Relaxed structures from a DFT study of a regular Si-O bond near the interface of SiO2 on Si0.5Ge0.5(001) strained to Si

They can include metastable forms and reference structures, such as a clean host or a free molecule. Learned potentials proposed many of the starting structures, and made any amorphous part.

A reaction's end (Ge44H8O70Si89), relaxed in r2SCAN:
211
Lattice="10.8886 0 0 0 10.8886 0 0.5626 0.159 30.5215" pbc="T T T"
O 2.865 8.156 0.133
O 8.379 2.665 0.252
Si 4.395 4.143 0.631
Si 1.693 7.082 0.586
Si 3.938 9.318 0.621
Si 1.315 1.239 0.705
Si 9.139 9.099 0.744
Si 7.283 1.539 0.761
Si 9.445 3.781 0.841
Si 7.5 7.347 0.758
Si 2.799 5.392 1.868
Ge 5.621 8.227 1.941
Ge 5.72 2.796 2.046
Si 8.31 5.494 1.996
Ge 0.139 8.229 1.963
Si 2.812 10.876 1.998
Si 8.28 10.818 2.115
Ge 0.106 2.632 2.176
Ge 4.205 6.762 3.305
Ge 4.218 1.386 3.357
Si 1.533 4.082 3.396
Ge 9.713 6.789 3.428
Si 1.491 9.552 3.427
Si 7.02 4.157 3.472
Si 6.879 9.551 3.482
Ge 9.62 1.262 3.557
Si 2.877 8.175 4.741
Si 2.889 2.764 4.788
Ge 5.556 5.433 4.831
Si 8.307 8.191 4.793
Si 8.322 2.763 4.854
Ge 0.172 5.395 4.852
Ge 0.147 10.808 4.928
Ge 5.532 10.897 4.869
Ge 1.55 1.382 6.224
Ge 6.964 1.394 6.247
Si 4.195 4.083 6.237
Ge 1.57 6.817 6.214
Ge 6.975 6.824 6.222
Si 4.156 9.509 6.218
Si 9.665 4.066 6.258
Si 9.613 9.484 6.272
Si 2.871 5.423 7.642
Si 8.302 5.409 7.619
Ge 0.151 8.17 7.642
Ge 5.579 8.214 7.632
Si 2.841 10.854 7.627
Si 8.291 10.866 7.643
Ge 0.162 2.743 7.665
Ge 5.587 2.773 7.657
Ge 4.183 1.358 9.015
Ge 9.651 6.767 9.032
Si 1.512 9.53 9.047
Ge 9.636 1.349 9.065
Si 1.549 4.083 9.055
Si 6.986 4.097 9.06
Ge 4.207 6.81 9.059
Si 6.951 9.55 9.053
Si 2.89 2.747 10.446
Si 8.303 8.172 10.395
Ge 5.555 10.894 10.449
Si 8.309 2.757 10.472
Ge 5.606 5.421 10.473
Ge 11.036 5.385 10.455
Si 2.858 8.212 10.451
Ge 11.027 10.845 10.478
Ge 1.543 6.784 11.845
Si 9.599 9.484 11.818
Ge 1.565 1.361 11.855
Ge 6.917 1.407 11.875
Si 4.224 4.074 11.868
Si 9.666 4.068 11.885
Ge 7.01 6.819 11.87
Si 4.172 9.574 11.858
Ge 10.964 8.121 13.21
Ge 5.589 8.249 13.202
Si 8.223 10.809 13.174
Ge 11.075 2.731 13.267
Si 2.913 5.418 13.254
Si 8.345 5.419 13.287
Si 2.868 10.892 13.325
Ge 5.564 2.798 13.374
Ge 9.61 1.249 14.504
Ge 4.272 6.853 14.626
Si 1.462 9.447 14.559
Si 1.598 4.082 14.656
Si 7.023 4.151 14.743
Si 6.918 9.545 14.672
Ge 4.177 1.399 14.826
Ge 9.648 6.783 14.76
Si 10.94 10.723 15.866
Si 8.378 2.66 15.964
Si 2.808 8.171 15.971
Ge 11.133 5.39 16.095
Ge 5.821 5.713 16.122
Si 8.272 8.241 16.078
Si 3.031 3.002 16.221
Ge 5.621 10.889 16.182
O 1.086 0.888 16.578
Si 10.082 3.611 17.245
Si 7.322 1.168 17.421
Si 4.242 4.606 17.365
Si 1.836 6.584 17.399
Si 3.986 9.601 17.366
Si 9.444 9.754 17.372
Si 0.811 2.008 17.717
O 2.304 2.661 17.711
Ge 6.958 7.183 17.77
O 3.074 5.638 17.916
O 8.42 10.933 17.918
H 3.07 10.552 18.058
O 5.026 3.98 18.649
H 9.654 4 18.6
O 6.822 2.015 18.725
O 1.12 7.21 18.722
O 10.003 8.962 18.701
Si 5.355 8.552 18.892
O 11.238 1.216 19.052
Si 6.339 3.408 19.393
O 7.562 4.481 19.435
O 9.609 6.413 19.483
Si 10.647 7.671 19.452
Si 8.02 6.039 19.655
O 5.955 9.849 19.731
O 4.781 7.523 20.042
Si 10.943 1.24 20.635
O 5.877 3.096 20.895
O 11.058 8.138 20.947
O 9.351 1.191 20.994
O 0.68 2.614 21.191
O 7.707 6.382 21.217
Si 5.656 10.406 21.228
O 4.657 0.785 21.288
O 0.719 10.781 21.258
O 3.283 2.983 21.497
Si 4.735 2.338 21.742
Si 4.597 7.66 21.652
O 7.053 10.907 21.845
O 1.592 4.97 21.925
Si 10.949 9.442 21.9
O 3.063 7.266 21.994
Si 8.609 0.263 22.115
Si 1.817 3.343 22.073
O 4.959 9.194 22.056
O 9.368 9.724 22.145
H 10.501 5.165 22.471
O 5.536 6.66 22.487
Si 7.051 6.111 22.684
Si 2.362 6.082 22.835
H 9.513 4.08 22.893
O 9.675 5.027 22.95
O 6.967 4.546 23.131
O 5.209 2.517 23.281
O 0.799 9.167 23.3
O 8.757 0.996 23.542
O 1.563 2.814 23.574
O 3.491 5.233 23.619
O 1.367 6.699 23.937
O 7.674 6.988 23.896
Si 6.204 3.499 24.108
H 1.99 3.24 24.326
Si 0.672 8.058 24.467
O 10.027 7.737 24.756
Si 8.107 1.212 25.002
O 7.219 2.565 24.951
O 5.346 4.351 25.185
Si 3.933 5.117 25.162
Si 8.592 7.205 25.206
O 7.215 10.797 25.411
O 2.752 4.209 25.815
O 4.053 6.575 25.83
O 1.364 8.601 25.805
O 9.339 1.444 26.022
O 8.721 5.81 26.034
O 7.983 8.363 26.184
O 5.459 8.831 26.199
H 2.822 10.599 26.349
Si 6.907 9.55 26.414
O 0.781 2.678 26.668
Si 4.566 7.669 26.912
Si 2.156 9.434 26.941
Si 2.055 3.561 27.122
Si 10.174 2.234 27.151
O 9.382 3.61 27.5
Si 8.988 5.19 27.502
O 3.276 8.412 27.557
O 3.151 2.619 27.84
O 5.311 4.168 27.925
O 6.934 10.18 27.916
O 5.438 6.848 28.015
O 1.65 4.772 28.101
O 1.112 9.953 28.069
O 10.21 6.036 28.189
O 5.413 1.463 28.25
O 10.363 1.182 28.376
O 7.629 5.354 28.36
Si 4.599 2.832 28.523
Si 6.042 5.461 28.603
Si 6.181 0.235 28.992
Si 0.601 5.537 29.058
Si 11.031 10.761 29.079
O 9.918 9.742 29.687
O 1.419 6.732 29.779
H 7.76 7.279 29.849
O 5.113 10.217 29.812
O 7.266 0.914 29.973
O 4.446 3.131 30.11
O 10.922 4.477 30.126
H 2.444 2.294 30.22
O 5.755 5.398 30.206
O 0.954 0.33 30.396

A reaction's end (Ge44H8O70Si89), relaxed in r2SCAN:
211
Lattice="10.8886 0 0 0 10.8886 0 0.5626 0.159 30.5215" pbc="T T T"
O 2.874 8.147 0.138
O 8.385 2.659 0.251
Si 4.412 4.139 0.625
Si 1.703 7.072 0.592
Si 3.945 9.309 0.632
Si 1.333 1.223 0.705
Si 9.151 9.098 0.745
Si 7.29 1.533 0.765
Si 9.458 3.769 0.839
Si 7.513 7.34 0.759
Si 2.811 5.381 1.869
Ge 5.631 8.216 1.945
Ge 5.728 2.791 2.05
Si 8.324 5.485 1.996
Ge 0.148 8.221 1.966
Si 2.82 10.864 2.011
Si 8.285 10.81 2.12
Ge 0.11 2.61 2.175
Ge 4.214 6.751 3.31
Ge 4.226 1.379 3.364
Si 1.541 4.065 3.393
Ge 9.721 6.782 3.432
Si 1.497 9.54 3.438
Si 7.029 4.15 3.475
Si 6.886 9.541 3.488
Ge 9.624 1.251 3.567
Si 2.884 8.161 4.748
Si 2.894 2.754 4.795
Ge 5.564 5.422 4.838
Si 8.313 8.181 4.801
Si 8.326 2.754 4.861
Ge 0.18 5.382 4.852
Ge 0.15 10.795 4.938
Ge 5.538 10.887 4.875
Ge 1.554 1.372 6.232
Si 4.2 4.072 6.245
Ge 1.576 6.802 6.221
Ge 6.98 6.814 6.23
Si 4.161 9.498 6.224
Ge 6.967 1.385 6.255
Si 9.67 4.056 6.263
Si 9.615 9.472 6.285
Si 8.307 5.397 7.626
Ge 5.582 8.204 7.642
Si 2.843 10.84 7.633
Ge 0.164 2.733 7.674
Ge 5.588 2.761 7.669
Si 2.875 5.41 7.653
Ge 0.156 8.154 7.651
Si 8.291 10.857 7.655
Ge 4.182 1.341 9.025
Ge 9.658 6.748 9.043
Ge 9.637 1.342 9.077
Si 1.553 4.068 9.067
Si 6.989 4.088 9.069
Ge 4.208 6.801 9.069
Si 1.512 9.52 9.058
Si 6.951 9.54 9.066
Si 8.313 8.163 10.398
Si 2.886 2.723 10.459
Si 8.31 2.751 10.486
Ge 5.609 5.412 10.482
Ge 11.04 5.366 10.474
Si 2.854 8.2 10.463
Ge 11.025 10.836 10.49
Ge 5.547 10.877 10.465
Si 9.603 9.47 11.833
Ge 1.556 1.343 11.881
Ge 6.913 1.397 11.88
Si 4.221 4.058 11.865
Si 9.671 4.052 11.912
Ge 1.539 6.776 11.862
Ge 7.02 6.816 11.869
Si 4.158 9.562 11.88
Ge 10.966 8.116 13.24
Ge 5.595 8.238 13.202
Si 8.212 10.792 13.176
Ge 11.07 2.707 13.311
Si 2.911 5.394 13.254
Si 8.358 5.431 13.296
Ge 5.559 2.788 13.375
Si 2.84 10.864 13.36
Ge 9.589 1.206 14.536
Ge 4.301 6.809 14.603
Si 1.467 9.395 14.635
Si 1.593 4.085 14.681
Si 7.034 4.146 14.72
Si 6.904 9.545 14.681
Ge 4.152 1.397 14.82
Ge 9.65 6.786 14.8
Si 10.897 10.677 15.943
Si 8.369 2.671 15.957
Si 2.855 8.059 15.986
Ge 11.155 5.403 16.137
Ge 5.841 5.686 16.108
Si 8.257 8.263 16.103
Si 3.029 2.998 16.233
Ge 5.59 10.898 16.172
O 1.054 0.891 16.564
Si 10.069 3.618 17.245
H 0.523 8.793 17.31
Si 3.971 9.578 17.338
Si 7.244 1.237 17.404
Si 4.257 4.602 17.358
Si 1.8 6.581 17.548
Si 9.305 9.786 17.511
Si 0.791 2.009 17.707
O 2.29 2.648 17.715
Ge 6.924 7.186 17.763
O 8.332 0.135 17.935
O 3.113 5.629 17.912
O 0.69 8.047 17.918
H 3.006 10.504 17.998
H 9.638 3.994 18.604
O 6.766 2.062 18.724
O 5.015 4.028 18.68
Si 5.338 8.569 18.885
O 9.655 9.038 18.93
O 11.213 1.196 19.031
O 1.189 6.469 19.208
Si 6.33 3.458 19.407
O 7.563 4.516 19.432
O 9.589 6.479 19.427
Si 10.652 7.733 19.352
Si 8.021 6.078 19.641
O 5.955 9.861 19.716
H 1.433 5.802 19.866
O 4.766 7.551 20.054
Si 10.959 1.292 20.619
O 11.208 8.251 20.797
O 5.88 3.151 20.915
O 9.381 1.237 21.016
O 0.71 2.696 21.083
O 7.777 6.363 21.241
Si 5.696 10.427 21.215
O 4.701 0.808 21.285
O 0.774 10.874 21.284
O 3.29 2.968 21.539
Si 4.617 7.701 21.664
Si 4.758 2.356 21.752
O 1.692 5.042 21.774
Si 11.015 9.485 21.825
O 7.101 10.914 21.816
Si 1.812 3.409 22.014
O 3.087 7.334 22.042
Si 8.655 0.262 22.102
O 5.013 9.222 22.069
O 9.428 9.728 22.08
O 5.552 6.675 22.481
Si 7.056 6.124 22.678
Si 2.37 6.11 22.808
O 7.036 4.562 23.136
O 0.834 9.151 23.232
O 5.247 2.531 23.287
O 1.444 2.976 23.52
O 8.783 0.932 23.561
O 3.476 5.241 23.606
O 1.321 6.673 23.889
O 7.742 6.976 23.874
Si 6.252 3.512 24.102
H 1.939 3.316 24.274
Si 0.689 8.069 24.417
O 10.043 7.789 24.754
O 7.258 2.571 24.944
Si 8.126 1.203 25.003
Si 3.945 5.119 25.142
O 5.377 4.384 25.152
Si 8.617 7.233 25.209
O 7.207 10.81 25.43
O 1.421 8.61 25.735
O 2.782 4.196 25.805
O 4.053 6.58 25.81
O 9.352 1.43 26.032
O 8.779 5.827 26.015
O 7.977 8.368 26.181
O 5.456 8.831 26.2
Si 6.9 9.556 26.422
H 2.838 10.609 26.361
O 0.796 2.675 26.65
Si 4.561 7.665 26.904
Si 2.161 9.432 26.915
Si 10.192 2.233 27.146
Si 2.07 3.557 27.11
O 9.401 3.616 27.483
Si 9.009 5.196 27.491
O 3.268 8.404 27.547
O 3.157 2.615 27.841
O 5.323 4.156 27.91
O 6.933 10.165 27.929
O 5.429 6.837 28.004
O 1.081 9.929 28.018
O 1.654 4.771 28.081
O 5.417 1.452 28.247
O 10.219 6.036 28.201
O 7.633 5.363 28.317
O 10.389 1.192 28.38
Si 4.609 2.824 28.517
Si 6.049 5.454 28.586
Si 6.182 0.229 29.001
Si 0.614 5.526 29.058
Si 11.048 10.755 29.062
O 9.932 9.754 29.692
O 1.435 6.716 29.783
H 7.772 7.27 29.85
O 5.113 10.216 29.824
O 7.269 0.911 29.976
O 4.464 3.128 30.103
O 10.938 4.458 30.122
O 5.777 5.386 30.191
H 2.471 2.305 30.25
O 1.018 0.306 30.354

A reaction's end (Ge44H8O70Si89), relaxed in r2SCAN:
211
Lattice="10.8886 0 0 0 10.8886 0 0.5626 0.159 30.5215" pbc="T T T"
O 2.86 8.166 0.129
O 8.376 2.673 0.253
Si 4.407 4.142 0.645
Si 1.688 7.092 0.585
Si 3.934 9.326 0.619
Si 1.319 1.257 0.714
Si 9.143 9.107 0.746
Si 7.286 1.546 0.771
Si 9.442 3.791 0.84
Si 7.502 7.357 0.756
Si 2.798 5.397 1.861
Ge 5.619 8.237 1.935
Si 8.31 5.504 1.994
Ge 0.141 8.237 1.966
Si 2.813 10.886 1.998
Ge 5.728 2.801 2.063
Si 8.284 10.825 2.118
Ge 0.102 2.646 2.178
Ge 4.204 6.771 3.298
Ge 4.217 1.393 3.36
Si 1.532 4.093 3.394
Ge 9.711 6.798 3.427
Si 1.492 9.563 3.427
Si 7.024 4.17 3.477
Si 6.877 9.559 3.479
Ge 9.621 1.273 3.559
Si 2.877 8.183 4.735
Si 2.886 2.774 4.785
Ge 0.17 5.405 4.849
Ge 5.554 5.445 4.828
Si 8.304 8.2 4.79
Si 8.323 2.773 4.855
Ge 0.147 10.819 4.928
Ge 5.531 10.904 4.868
Ge 1.549 1.394 6.223
Ge 6.961 1.404 6.242
Si 4.192 4.094 6.231
Ge 1.568 6.828 6.207
Ge 6.972 6.834 6.219
Si 4.153 9.517 6.213
Si 9.664 4.076 6.255
Si 9.609 9.494 6.266
Ge 5.582 2.783 7.649
Si 2.867 5.433 7.634
Si 8.298 5.417 7.613
Ge 0.147 8.179 7.634
Ge 5.575 8.223 7.629
Si 2.839 10.862 7.621
Si 8.288 10.876 7.636
Ge 0.159 2.755 7.663
Ge 4.181 1.367 9.007
Si 1.545 4.097 9.048
Ge 9.648 6.775 9.023
Si 1.506 9.54 9.038
Si 6.947 9.56 9.046
Ge 9.632 1.359 9.057
Si 6.98 4.106 9.051
Ge 4.2 6.819 9.052
Si 2.883 2.755 10.432
Si 2.85 8.221 10.441
Si 8.299 8.18 10.382
Ge 5.552 10.904 10.442
Si 8.303 2.766 10.46
Ge 5.598 5.429 10.462
Ge 11.033 5.399 10.451
Ge 11.02 10.853 10.468
Ge 1.557 1.37 11.839
Ge 1.534 6.805 11.845
Si 9.591 9.49 11.806
Si 4.164 9.583 11.844
Ge 6.917 1.414 11.867
Si 4.213 4.082 11.853
Si 9.659 4.078 11.871
Ge 7.003 6.829 11.853
Ge 11.06 2.733 13.248
Si 2.902 5.425 13.24
Ge 10.955 8.146 13.214
Ge 5.584 8.259 13.184
Si 8.22 10.811 13.166
Si 8.338 5.431 13.268
Si 2.858 10.901 13.307
Ge 5.556 2.807 13.353
Ge 9.613 1.242 14.495
Si 1.574 4.089 14.63
Ge 4.269 6.86 14.604
Si 1.452 9.479 14.565
Si 7.02 4.153 14.715
Ge 9.633 6.793 14.747
Si 6.905 9.552 14.663
Ge 4.173 1.401 14.798
Si 8.373 2.662 15.928
Si 2.802 8.176 15.942
Si 10.934 10.745 15.9
Ge 11.103 5.385 16.076
Ge 5.83 5.723 16.093
Si 8.252 8.245 16.073
Si 3.02 3.005 16.169
Ge 5.605 10.895 16.171
O 1.035 0.901 16.668
Si 10.05 3.614 17.233
Si 4.236 4.615 17.302
Si 7.306 1.187 17.397
Si 1.81 6.59 17.352
Si 3.967 9.604 17.351
Si 9.414 9.76 17.37
O 2.333 2.664 17.665
Si 0.813 2.072 17.781
Ge 6.933 7.19 17.766
O 3.074 5.657 17.868
O 8.397 10.949 17.907
H 3.045 10.553 18.036
H 9.482 4.007 18.524
O 4.978 3.986 18.613
O 6.792 2.033 18.699
O 1.104 7.268 18.658
O 9.952 8.969 18.713
Si 5.312 8.538 18.886
O 0.402 1.316 19.151
O 1.053 4.341 19.331
H 2 4.523 19.33
Si 6.283 3.413 19.372
O 7.495 4.496 19.448
O 9.597 6.393 19.432
Si 10.623 7.664 19.413
Si 8.005 6.038 19.643
O 5.92 9.809 19.755
O 4.714 7.495 20.019
H 0.72 4.728 20.148
Si 10.921 1.181 20.706
O 5.795 3.096 20.864
O 11.039 8.058 20.927
O 9.313 1.067 20.981
O 7.777 6.357 21.238
O 0.697 10.68 21.231
O 4.663 0.753 21.331
Si 5.623 10.349 21.259
O 0.598 2.459 21.492
O 3.227 2.901 21.556
Si 4.532 7.61 21.63
Si 4.711 2.313 21.759
Si 10.936 9.352 21.891
O 7.031 10.785 21.901
O 3.019 7.149 21.985
Si 8.593 0.159 22.128
O 1.547 4.848 22.081
O 4.869 9.143 22.055
Si 1.792 3.221 22.245
O 9.359 9.621 22.17
O 5.524 6.634 22.441
Si 7.033 6.108 22.664
Si 2.347 5.998 22.904
O 7.026 4.543 23.108
O 5.237 2.529 23.279
O 0.814 9.078 23.279
O 8.774 0.903 23.544
O 3.532 5.197 23.655
O 1.699 2.71 23.766
O 7.693 6.961 23.876
O 1.406 6.651 24.032
Si 6.259 3.495 24.09
H 2.171 3.174 24.466
Si 0.681 8.021 24.489
O 10.033 7.683 24.751
O 7.275 2.555 24.918
Si 8.143 1.192 24.994
O 5.425 4.358 25.181
Si 3.998 5.101 25.191
Si 8.582 7.198 25.208
O 7.225 10.807 25.442
O 4.106 6.57 25.835
O 1.335 8.62 25.819
O 2.834 4.193 25.873
O 9.382 1.435 26.004
O 8.704 5.794 26.024
O 7.983 8.362 26.174
O 5.465 8.843 26.224
Si 6.916 9.556 26.433
H 2.837 10.589 26.351
O 0.801 2.7 26.691
Si 4.58 7.67 26.928
Si 2.158 9.434 26.948
Si 10.193 2.234 27.145
Si 2.082 3.563 27.159
O 9.377 3.6 27.485
Si 8.987 5.178 27.496
O 3.271 8.394 27.551
O 3.154 2.603 27.889
O 5.304 4.174 27.935
O 6.955 10.17 27.939
O 5.448 6.855 28.037
O 1.674 4.787 28.119
O 1.131 9.962 28.084
O 5.438 1.467 28.244
O 10.217 6.027 28.163
O 10.371 1.184 28.373
O 7.633 5.348 28.359
Si 4.615 2.826 28.539
Si 6.048 5.461 28.615
Si 6.19 0.236 29
Si 0.601 5.546 29.056
Si 11.041 10.771 29.086
O 9.928 9.751 29.689
O 1.4 6.75 29.781
H 7.767 7.287 29.846
O 5.106 10.226 29.807
O 7.265 0.914 29.989
O 4.481 3.115 30.128
O 10.912 4.485 30.118
H 2.45 2.32 30.238
O 5.77 5.394 30.217
O 0.958 0.35 30.401

A reaction's end (Ge44H8O70Si89), relaxed in r2SCAN:
211
Lattice="10.8886 0 0 0 10.8886 0 0.5626 0.159 30.5215" pbc="T T T"
O 2.869 8.16 0.134
O 8.379 2.668 0.255
Si 4.395 4.148 0.627
Si 1.697 7.087 0.592
Si 3.938 9.322 0.63
Si 1.316 1.237 0.699
Si 7.284 1.541 0.761
Si 7.505 7.346 0.767
Si 9.141 9.098 0.754
Si 9.444 3.784 0.851
Si 2.807 5.398 1.87
Ge 5.627 8.234 1.944
Ge 5.721 2.8 2.043
Si 8.315 5.496 2.007
Ge 0.146 8.232 1.968
Si 2.813 10.88 2.001
Si 8.286 10.823 2.116
Ge 0.116 2.637 2.172
Ge 4.216 6.767 3.307
Ge 4.224 1.389 3.358
Si 1.544 4.086 3.396
Ge 9.723 6.792 3.433
Si 1.499 9.555 3.432
Si 7.024 4.157 3.474
Si 6.89 9.556 3.486
Ge 9.632 1.266 3.556
Si 2.892 8.181 4.742
Si 2.902 2.77 4.79
Ge 5.568 5.439 4.833
Si 8.321 8.197 4.796
Si 8.336 2.768 4.853
Ge 0.189 5.403 4.854
Ge 0.16 10.815 4.93
Ge 5.547 10.905 4.87
Ge 1.566 1.388 6.225
Ge 6.982 1.398 6.249
Si 4.211 4.089 6.239
Ge 1.59 6.824 6.216
Ge 6.992 6.828 6.223
Si 4.175 9.515 6.217
Si 9.683 4.072 6.255
Si 9.63 9.489 6.274
Si 2.893 5.433 7.644
Si 8.325 5.416 7.618
Ge 0.175 8.181 7.644
Ge 5.6 8.223 7.633
Si 2.863 10.861 7.625
Si 8.315 10.873 7.646
Ge 0.182 2.754 7.666
Ge 5.608 2.782 7.657
Ge 4.206 1.363 9.013
Ge 9.678 6.773 9.029
Si 1.54 9.542 9.05
Ge 9.663 1.358 9.066
Si 1.573 4.092 9.055
Si 7.014 4.103 9.058
Ge 4.233 6.818 9.062
Si 6.978 9.554 9.053
Si 2.92 2.758 10.442
Si 8.339 8.182 10.394
Ge 5.584 10.902 10.444
Si 8.334 2.762 10.472
Ge 5.644 5.434 10.47
Ge 11.059 5.393 10.456
Si 2.883 8.22 10.452
Ge 11.067 10.869 10.482
Ge 1.564 6.795 11.844
Si 9.639 9.503 11.809
Ge 1.601 1.388 11.871
Ge 6.943 1.411 11.877
Si 4.263 4.082 11.855
Si 9.695 4.07 11.885
Ge 7.059 6.82 11.871
Si 4.206 9.584 11.852
Si 2.945 5.418 13.232
Ge 10.991 8.143 13.21
Ge 5.636 8.258 13.184
Si 8.263 10.82 13.171
Ge 11.105 2.759 13.289
Si 8.39 5.416 13.299
Si 2.92 10.914 13.323
Ge 5.596 2.81 13.374
Ge 9.637 1.264 14.517
Si 1.519 9.463 14.54
Ge 4.309 6.853 14.581
Si 1.629 4.128 14.671
Si 6.963 9.546 14.66
Ge 4.229 1.414 14.844
Si 7.066 4.14 14.755
Ge 9.707 6.776 14.763
Si 10.98 10.718 15.846
Si 2.897 8.201 15.919
Si 8.433 2.675 16.017
Ge 0.417 5.551 16.138
Ge 5.819 5.699 16.092
Si 8.283 8.201 16.063
Si 3.035 3.009 16.222
Ge 5.712 10.904 16.175
O 1.071 0.914 16.583
Si 10.163 3.724 17.189
Si 4.049 9.648 17.331
Si 9.508 9.676 17.328
Si 4.257 4.596 17.357
Si 7.42 1.12 17.46
Si 2.054 6.815 17.649
Si 0.804 2.048 17.707
O 2.314 2.664 17.72
Ge 6.905 7.175 17.751
H 3.157 10.665 17.946
O 8.508 10.852 17.947
O 3.175 5.66 18.005
O 5.052 3.857 18.574
H 9.745 4.13 18.563
O 10.162 8.764 18.563
O 2.274 8.107 18.726
O 6.879 1.915 18.79
H 11.193 5.526 18.905
Si 5.356 8.584 18.899
O 11.169 1.258 19.026
O 0.756 6.384 18.999
Si 6.333 3.319 19.383
O 7.532 4.417 19.424
Si 10.523 7.546 19.547
H 2.411 7.853 19.648
Si 7.8 6.002 19.686
O 9.358 6.459 19.709
O 5.989 9.849 19.766
O 4.805 7.555 20.09
Si 10.887 1.274 20.608
O 5.823 3.097 20.888
O 11.086 8.148 20.929
O 9.301 1.21 20.996
O 4.606 0.8 21.243
O 0.631 2.645 21.156
O 7.437 6.298 21.245
Si 5.624 10.438 21.233
O 0.675 10.81 21.219
O 3.221 2.996 21.497
Si 4.67 2.344 21.724
Si 4.544 7.716 21.688
O 1.551 4.998 21.884
O 2.993 7.288 21.938
Si 10.917 9.474 21.864
O 7.002 10.946 21.892
Si 8.572 0.27 22.111
Si 1.748 3.375 22.056
O 4.885 9.254 22.073
O 9.322 9.715 22.06
Si 6.887 6.115 22.749
O 5.412 6.764 22.654
Si 2.295 6.103 22.806
O 6.872 4.553 23.18
O 5.14 2.494 23.268
O 0.746 9.213 23.276
O 8.766 0.935 23.566
O 1.479 2.854 23.556
O 3.422 5.266 23.61
O 1.309 6.741 23.905
O 7.702 6.94 23.878
Si 6.125 3.459 24.12
H 1.912 3.269 24.311
Si 0.636 8.105 24.448
O 9.991 7.786 24.753
O 7.165 2.527 24.928
Si 8.081 1.193 25.002
O 5.247 4.299 25.189
Si 3.861 5.117 25.151
Si 8.574 7.212 25.215
O 7.189 10.778 25.415
O 2.664 4.229 25.796
O 4.023 6.567 25.83
O 1.348 8.649 25.771
O 9.293 1.454 26.039
O 8.754 5.809 26.018
O 7.928 8.339 26.192
O 5.415 8.831 26.206
Si 6.866 9.543 26.424
H 2.827 10.613 26.368
O 0.752 2.666 26.689
Si 4.526 7.663 26.915
Si 2.134 9.452 26.936
Si 2.025 3.56 27.123
Si 10.14 2.233 27.166
O 9.361 3.62 27.512
Si 8.989 5.203 27.504
O 3.229 8.401 27.55
O 3.155 2.635 27.808
O 5.323 4.171 27.919
O 6.911 10.175 27.921
O 5.402 6.851 28.019
O 1.639 4.766 28.113
O 1.082 9.967 28.053
O 10.21 6.046 28.19
O 5.405 1.469 28.251
O 7.619 5.398 28.331
O 10.324 1.181 28.39
Si 4.595 2.842 28.513
Si 6.034 5.473 28.599
Si 6.17 0.242 28.998
Si 0.597 5.544 29.068
Si 11.01 10.764 29.084
O 9.91 9.735 29.692
O 1.421 6.736 29.783
O 5.103 10.228 29.819
H 7.771 7.278 29.857
O 7.264 0.919 29.969
O 4.43 3.149 30.098
O 10.91 4.487 30.131
H 2.446 2.279 30.203
O 5.764 5.4 30.202
O 0.946 0.331 30.392
